Computed values

pristine monoclinic WO3(001) slab after swapping 3.7 O atoms per nm² for 2 Br atoms each, cell area 1.08 nm² by r2SCAN+rVV10 → E_HOMO of the slab's top half (vs. vacuum level) -7.26 eV, lowest unoccupied eigenvalue of the upper half of the slab, aligned to the vacuum level -6.21 eV
initially bare α-Al2O3(1-102) with 0.8 × 10¹⁴ O atoms/cm² each replaced by 2 Br, cell area 1.22 nm² by HSE06//r2SCAN+rVV10 → E_HOMO of the slab's top half (vs. vacuum level) -7.11 eV, lowest unoccupied eigenvalue of the upper half of the slab, aligned to the vacuum level -2.19 eV
initially bare InP(110), after adsorbing 4.1 N per nm², 1.47 nm² cell by HSE06//r2SCAN+rVV10 (remark: a rebuilt layer, which a real surface needn't reach; r2SCAN+rVV10 missed its lab check on level shifts) → E_HOMO of the slab's top half (vs. vacuum level) -5.22 eV, lowest unoccupied eigenvalue of the upper half of the slab, aligned to the vacuum level -3.68 eV
surface-fluorinated bixbyite Y2O3(111) (3.1 × 10¹⁴ bridging F/cm²) after HF uptake of 4.1 × 10¹⁴ cm⁻², cell area 1.94 nm² by r2SCAN+rVV10 (remark: a rebuilt layer, which a real surface needn't reach) → E_HOMO of the slab's top half (vs. vacuum level) -5.53 eV, lowest unoccupied eigenvalue of the upper half of the slab, aligned to the vacuum level -1.16 eV
C(111):H diamond surface, one H per top C atom, cell area 0.88 nm² by HSE06//r2SCAN+rVV10 → E_HOMO of the slab's top half (vs. vacuum level) -4.24 eV, lowest unoccupied eigenvalue of the upper half of the slab, aligned to the vacuum level -0.72 eV
pristine GaN(10-10) after adsorption of 1.0 HBr/nm², cell area 0.99 nm² by HSE06//r2SCAN+rVV10 → E_HOMO of the slab's top half (vs. vacuum level) -6.77 eV, lowest unoccupied eigenvalue of the upper half of the slab, aligned to the vacuum level -3.89 eV
pristine rutile GeO2(110) after adsorption of 0.9 HF/nm², cell area 1.07 nm² by HSE06//r2SCAN+rVV10 (remark: sensitive to the slab's thickness) → E_HOMO of the slab's top half (vs. vacuum level) -9.08 eV, lowest unoccupied eigenvalue of the upper half of the slab, aligned to the vacuum level -5.50 eV